* NbFe$_{2}$ (I4/mmm): r²SCAN+rVV10 D$_{calc}$ 8.30 g/cm^3, E$_{coh}$ per atom 5.51 eV per atom, density of states at the Fermi level 0.525 per eV per atom
* FePdAu$_{2}$ (P4/mmm): DFT (r2SCAN) D$_{calc}$ 14.67 g/cm^3, energy relative to competing phases 65 meV per atom, E$_{coh}$ per atom 3.93 eV per atom, density of states at the Fermi level 0.86 per eV per atom
* ScZrTiFe$_{6}$ (I$\bar{4}$m2): DFT (r2SCAN) D$_{calc}$ 6.71 g/cm^3, energy relative to competing phases 2 meV per atom, E$_{coh}$ per atom 4.92 eV per atom, density of states at the Fermi level 0.47 per eV per atom
* Sr$_{5}$ZnP$_{4}$ (P1), nonmagnetic calculation: DFT (r2SCAN) D$_{calc}$ 3.39 g/cm^3, E$_{coh}$ per atom 3.49 eV per atom